Simulation summary

Compound & Symmetry & Case & Theory & Density of states within about 0.2 eV of the Fermi level [states/eV per atom] \\
\hline
ZnCuRhHf(110) surface & #216 & 6.6 Å thick layer & r²SCAN+SOC & 0.631 \\
RhIr₈(100) surface & #139 & 8.1 Å thick layer & GGA-PBEsol & 1.151 \\